monoclinic Br2Cl6In3U (space group #12) was studied in r2SCAN+U shifted to the HSE06 gap, where its calculated absorption threshold measured from the band-gap energy equals 0.06 eV, its direct optical absorption onset E$_{onset}$ at 10 μm⁻¹ equals 2.75 eV, its α$_{direct}$ at λ = 589 nm equals 0.15 per μm and its η$_{max}$ of an ideal 0.5 μm thick solar cell (direct transitions only) equals 18.6 %.

Within r2SCAN shifted to the HSE06 gap, moëloite (Pb$_6$Sb$_6$S$_{17}$) is found to have a calculated absorption threshold measured from the band-gap energy of 0.51 eV, a direct optical absorption onset E$_{onset}$ at 10 μm⁻¹ of 2.52 eV, an α$_{direct}$ at λ = 589 nm of 1.2 per μm and a η$_{max}$ of an ideal 0.5 μm thick solar cell (direct transitions only) of 16.8 %.

Within r2SCAN+rVV10 shifted to the HSE06 gap, orthorhombic Cr$_2$S$_2$ICl (space group #25) is found to have a calculated absorption threshold measured from the band-gap energy of 0.07 eV, a direct optical absorption onset E$_{onset}$ at 10 μm⁻¹ of 1.71 eV, an α$_{direct}$ at λ = 589 nm of 13 per μm and a η$_{max}$ of an ideal 0.5 μm thick solar cell (direct transitions only) of 30.4 %.

monoclinic Ba$_2$SrCa$_3$Te$_6$ (space group #12) was studied in r2SCAN+rVV10 shifted to the HSE06 gap, where its calculated absorption threshold measured from the band-gap energy equals 0.77 eV, its direct optical absorption onset E$_{onset}$ at 10 μm⁻¹ equals 3.12 eV, its α$_{direct}$ at λ = 589 nm equals 0.00 per μm and its η$_{max}$ of an ideal 0.5 μm thick solar cell (direct transitions only) equals 4.6 %.

monoclinic Rb$_2$MnZr$_2$Se$_6$ (space group #12) was studied in r2SCAN+rVV10 shifted to the HSE06 gap, where its calculated absorption threshold measured from the band-gap energy equals 0.18 eV, its direct optical absorption onset E$_{onset}$ at 10 μm⁻¹ equals 2.21 eV, its α$_{direct}$ at λ = 589 nm equals 4.3 per μm and its η$_{max}$ of an ideal 0.5 μm thick solar cell (direct transitions only) equals 21.6 %.

monoclinic TlCrS$_2$ (space group #11) was studied in r2SCAN shifted to the HSE06 gap, where its calculated absorption threshold measured from the band-gap energy equals 0.43 eV, its direct optical absorption onset E$_{onset}$ at 10 μm⁻¹ equals 2.14 eV, its α$_{direct}$ at λ = 589 nm equals 8.1 per μm and its η$_{max}$ of an ideal 0.5 μm thick solar cell (direct transitions only) equals 21.8 %.

monoclinic Tl$_2$Bi$_2$NpS$_6$ (space group #12) was studied in r2SCAN+rVV10 shifted to the HSE06 gap, where its calculated absorption threshold measured from the band-gap energy equals 0.20 eV, its direct optical absorption onset E$_{onset}$ at 10 μm⁻¹ equals 3.33 eV, its α$_{direct}$ at λ = 589 nm equals 0.00 per μm and its η$_{max}$ of an ideal 0.5 μm thick solar cell (direct transitions only) equals 13.3 %.

trigonal AgV$_3$O$_8$ (space group #164) was studied in r2SCAN shifted to the HSE06 gap, where its calculated absorption threshold measured from the band-gap energy equals 0.15 eV, its direct optical absorption onset E$_{onset}$ at 10 μm⁻¹ equals 2.25 eV, its α$_{direct}$ at λ = 589 nm equals 1.4 per μm and its η$_{max}$ of an ideal 0.5 μm thick solar cell (direct transitions only) equals 19.6 %.